Simulation summary

formula  space group  system  method  strain normal to the (0001) plane [%]
AlBiMg₂O₆  R3  (0001) biaxial strain, ε = +0.8%  hybrid DFT (HSE06)  -0.519
Co2Pt  P-3m1  +1% biaxial strain in the (0001) plane  DFT (PBEsol)  -0.672
Al₇As₂Sb₅  R3m  (0001) biaxial strain, ε = +2%  DFT (r2SCAN)  -0.979
MoIr3  P63/mmc  -0.5% biaxial strain in the (0001) plane  DFT (r2SCAN)  0.318
Li3N  P6/mmm  -1% biaxial strain in the (0001) plane  DFT (r2SCAN)  0.088
Ca₂Cu₉Sr  R3̄m  (0001) biaxial strain, ε = -2%  DFT (r2SCAN)  1.838
Ti6Al3C2N  P6322  -1.5% biaxial strain in the (0001) plane  DFT (r2SCAN)  0.889
CoGeNi₃Si₃  R3  (0001) biaxial strain, ε = -1.5%  DFT (r2SCAN)  1.492
Y2Zr2Rh3  R-3m  -0.5% biaxial strain in the (0001) plane  DFT (r2SCAN)  0.846
CaLa₂O₆Rh  R3̄  (0001) biaxial strain, ε = -0.75%  DFT (r2SCAN)  0.659
AlSiO3  P-31m  +0.5% biaxial strain in the (0001) plane  hybrid DFT (HSE06)  -0.302
In5Ga3Te4Se4  P3m1  -1.5% biaxial strain in the (0001) plane  HSE06+D3  1.539
NbS₃Se₅W₃  P3m1  (0001) biaxial strain, ε = -1%  r²SCAN+D3(BJ)  0.387
Ge₄S₃SnTe₂  R3m  (0001) biaxial strain, ε = +2.4%  DFT (r2SCAN)  -3.554
Hg₂U  P6/mmm  (0001) biaxial strain, ε = +3.6%  DFT (PBEsol)  -2.350
Pt₂SSe₅Sn  P3m1  (0001) biaxial strain, ε = -3.6%  HSE06+D3  6.224
InSb₄Te₇  P3̄m1  (0001) biaxial strain, ε = +0.8%  r²SCAN+D3(BJ)  -0.943
ordered ZrSe₁.₂Te₀.₈  P3̄m1  (0001) biaxial strain, ε = +1%  r²SCAN+rVV10  -0.606
PtS₃Se₃Sn₂  P3m1  (0001) biaxial strain, ε = -1.6%  HSE06+D3  1.718
N₂Sc₃Y  P6₃/mmc  (0001) biaxial strain, ε = +2.4%  DFT (r2SCAN)  -1.004
Cr₂Ta₅  R3̄m  (0001) biaxial strain, ε = +0.75%  DFT (r2SCAN)  -0.689
C₂N₂TaZr₃  R3̄m  (0001) biaxial strain, ε = +2%  DFT (r2SCAN)  -1.328
hexagonal CrSi₂  -  (0001) biaxial strain, ε = +1.5%  hybrid DFT (HSE06)  -0.715
Y3Pd2In3  P-62m  -0.8% biaxial strain in the (0001) plane  DFT (r2SCAN)  0.902